Cs2PdI4Br2 (space group Imm2, #44) by r²SCAN+rVV10 -> volume 37.7 Å³ per atom
Th2FeSi3 (space group P6/mmm, #191) by r2SCAN meta-GGA -> volume 20.1 Å³ per atom
magnesium chromate (MgCrO4) (space group Cmcm, #63) by r²SCAN+rVV10 -> formation energy -2.31 eV per atom; vs experiment: MgCrO4 (phase not stated): formation enthalpy -318.3 kcal/mol
molybdenum dihydride (MoH2) (space group Fm-3m, #225) by r2SCAN meta-GGA -> density 7.67 g/cm³, cohesive energy 3.36 eV/atom, states at Fermi level 0.381 per eV per atom
IrSnAs (space group P21/c, #14) by HSE06 hybrid DFT -> computed least direct gap 0.37 eV, computed band gap with spin-orbit coupling 0.25 eV, density 11.22 g/cm³
KTaS2 (space group P63/mmc, #194) by HSE06 hybrid DFT -> computed band gap 1.25 eV
ordered In2Te2Se0.5S0.5 (space group P1, #1) by HISS -> computed band gap by HISS 2.06 eV, computed excess of the least direct gap over the band gap by HISS 0.00 eV
PaAs (space group Fm-3m) by r2SCAN meta-GGA -> volume 24.2 Å³ per atom
CuPtTe3 (space group R3m, #160) by DFT (PBE) -> density 8.29 g/cm³, energy above competing phases 25 meV/atom, cohesive energy 3.50 eV/atom, states at Fermi level 0.38 per eV per atom
TlZnMoO4(OH) (space group Pnma, #62) by r²SCAN+rVV10 -> change of the mean refractive index with pressure 20.20 10⁻³ per GPa, largest stress-optic coefficient 10.33 per TPa, largest acousto-optic figure of merit for longitudinal sound 34.5 10⁻¹⁵ s³/kg, largest Brillouin figure n⁷p²/ρv 811.2 10⁻⁹ m² s/kg
barium zincate (BaZnO2) (space group P3121, #152) by r2SCAN meta-GGA -> computed least direct gap 2.87 eV
Na5Bi4 (space group I4/mmm, #139) by r²SCAN+rVV10, for the best-conducting or the mean polarisation -> energy of the lowest plasmon for the best-conducting or the mean polarisation 3.98 eV